Task: estimate the r2SCAN+D3(BJ) result for face-centered cubic argon (remark: doubtful).
Answer: cell volume per atom 37.2 Å^3/atom

Task: estimate the LDA result for Fe7Co2Al3 [Immm] (Immm order with 67% unlike pairs) (remark: doubtful: it includes the strain energy of another functional's geometry).
Answer: enthalpy of formation -0.19 eV/atom

Q: What does MACE-MPA-0 (machine-learned potential) give for CrRh2Pb [No. 139]?
A: The Debye temperature derived from elastic moduli is 259.4 K.

Task: estimate the r2SCAN result for TaFeN4 [No. 18].
Answer: theoretical density 9.058 g/cm^3, mean distance to the closest neighbouring atom 1.604 Å, lattice parameter along the a axis 4.015 Å, lattice parameter b 4.649 Å, length of lattice vector c 5.752 Å and mean distance d_avg of the 6 nearest atoms from the Ta site 2.106 Å

Q: What does PET-MAD-S 1.6 (machine-learned potential) give for BaSrSc2F10 [No. 5]?
A: The G_Hill is 19.72 GPa, the Hill Young's modulus EH is 52.98 GPa, the Poisson's ratio (Voigt–Reuss–Hill average) is 0.343, the vL (polycrystal) is 4.983 km/s, the transverse sound velocity vt of the polycrystalline aggregate is 2.434 km/s and the Debye temperature derived from elastic moduli is 310.6 K.

Task: estimate the PBEsol result for Pb3Ge5Se2Te6 [No. 8] (+1% [100] uniaxial strain).
Answer: calculated energy gap 0.27 eV

Task: estimate the OFR2 result for V2Pd3Au3 [No. 69].
Answer: cell volume per atom 15.4 Å^3/atom

Q: What does r2SCAN give for α-strontium metasilicate [No. 15]?
A: The electron effective mass is 0.47 mₑ.

Task: estimate the HSE06 result for Au3Cu [No. 59] (+0.8% (001) biaxial strain) (remark: doubtful: the k-mesh, or the interpolation on it, may be too coarse).
Answer: D(E) averaged from about 0.2 eV below to about 0.2 eV above EF 0.261 states/eV per atom

Task: estimate the BEEF-vdW result for CrPt4Cu3 [No. 139] (remark: doubtful: it includes the strain energy of another functional's geometry).
Answer: enthalpy of formation -0.15 eV/atom

Q: What does HSE06+D3 give for tin diselenide (SnSe2) [No. 166] (+3% [11-20] uniaxial strain)?
A: The calculated energy gap is 0.97 eV.
As measured, unstrained SnSe2 (P-3m1) has a band gap of 1.02 eV.

Q: What does PBEsol give for BeCd4S5 [No. 82] (+2.25% biaxial (001) strain at constant perpendicular cell length)?
A: The harmonic mean of the directional hole effective masses is 0.370 mₑ, the E_strain is 8.858 meV atom⁻¹ and the average in-plane stress (σxx + σyy)/2 (tensile > 0) is 2.942 GPa.

Q: What does N12 give for SrCo2GeP [No. 8] (remark: doubtful: it includes the strain energy of another functional's geometry)?
A: The enthalpy of formation is -0.68 eV/atom.

Task: estimate the PET-OMAD-S (machine-learned potential) result for HfZr5N5 [C2/m].
Answer: lowest q = 0 optical phonon frequency ν_opt (minus sign if imaginary) 138.3 cm-1

Task: estimate the MN12-SX result for As2SSe2 [No. 12] (P = 0.5 GPa) (remark: doubtful).
Answer: strong-absorption onset (α = 10 μm⁻¹) 1.694 eV

Task: estimate the HSE06 result for FeCoSi [No. 62] (+2.4% (010) biaxial strain).
Answer: net magnetization 1.22 Bohr magnetons per atom

Q: What does PBEsol give for LaBiO4 [No. 15]?
A: The lowest q = 0 optical phonon frequency ν_opt (minus sign if imaginary) is 92.28 cm-1.

Q: What does evGW0@r2SCAN give for Sr3ZnO4 [Amm2]?
A: The calculated minimum direct band gap is 3.609 eV and the 50th-percentile optical transition energy is 9.673 eV.

Q: What does r2SCAN give for Ba3ZrTi2O9 [No. 25]?
A: The cell volume per atom is 13.7 Å^3/atom.

Task: estimate the HSE06 result for Al7AsSb6 [I-4m2].
Answer: calculated energy gap 1.56 eV

Task: estimate the LDA result for TaRh3Co3Al [No. 38] (under +2.25% shear between [001] and [010]).
Answer: D(E) averaged from about 0.2 eV below to about 0.2 eV above EF 0.994 states/eV per atom

Q: What does PBEsol+D3 give for AlBiTe [No. 62]?
A: The 50th-percentile optical transition energy is 3.106 eV.

Q: What does rev-vdW-DF2 give for Mg2Al2Te5 [No. 164]?
A: The enthalpy of formation is -0.62 eV/atom.

Q: What does rMS-RPBEl give for HfPdFeGa [F-43m] (remark: not the ground state)?
A: The cell volume per atom is 15.0 Å^3/atom.